Computed values

compound; case; functional; Cu-N bond length in the transition state (breaking bond) [angstrom]; magnitude of the imaginary frequency at the transition state in the rigid-slab approximation [cm-1]; net QTAIM charge on the adsorbate in the transition state [e]; ZPE correction to Ea,fwd [eV]
reaction Cu(CH3N(CH3)CH2C(CH3)O)(dmap)* → Cu(dmap)* + CH3N(CH3)CH2C(CH3)O* on Al/Cu-terminated θ-CuAl2(101); dmap: 1-dimethylamino-2-propoxide; rev-vdW-DF2; 2.68; 55; -2.11; -0.02